DFT results

Q: What does transition-state theory on r2SCAN+rVV10 give for the reaction [C2H6N]* + HfCl4 → Cl* + [C2H6N]HfCl3* at a full inhibitor layer of (dimethylamino)trimethylsilane (bound by SiMe3(NMe2) → SiC3H9* + C2H6N*; 0.8 per nm²) on clean a-HfO2 surface (1.19 nm² cell, gas at 10 Pa) (remark: not checked against measurements; a higher saddle may lie on the way; an upper limit; in the adsorbed product the ligand only bridges to the surface; one patch of a glass that a learned potential made; other bonds change too; with estimated vibrations)?
A: The log10 of the net rate per site in s⁻¹, ignoring competing reactions (150 °C) is 4.2, the log10 of the net rate per site in s⁻¹, ignoring competing reactions (250 °C) is 4.1 and the log10 of the net rate per site in s⁻¹, ignoring competing reactions (350 °C) is 4.1.

Task: estimate the HSE06 on r2SCAN geometries result for a Ga atom (bonded to 4 O; 3.28 Å from the defect) at interstitial H (charge -1; as H on metal; nearest metals Ga at 1.6 Å, Zn at 2.9 Å, Ga at 3.2 Å, In at 3.2 Å and Ga at 3.3 Å) in amorphous InGaZnO4 (remark: such values missed their lab check; a learned potential made the glass; usually not the lowest form at this charge).
Answer: quadrupole coupling C_Q of ⁷¹Ga 23.0 MHz